formula	case	method	remark	shortest Cu-Cu distance within the cluster [Å]	shortest distance to a surface S atom [Å]	net Bader charge on the cluster [e]	net Hirshfeld spin moment on the cluster [μB]	adhesion energy against the free cluster frozen in this shape (positive if bound) [eV]
a 5-atom Cu cluster on monolayer 1T-SnS2	lowest flat-lying form	r2SCAN+rVV10	the flat form may be barely stable, or a saddle; the flat form isn't level	2.30	2.15	1.37	0.0	5.42